Task: estimate the PBE0 result for Zr2Co (I4/mcm).
Answer: Zr spin moment 0.11 μB and Co spin moment 1.67 μB

Task: estimate the LAK result for C15 Zn2Zr (Fd-3m).
Answer: Zr spin moment 0.76 μB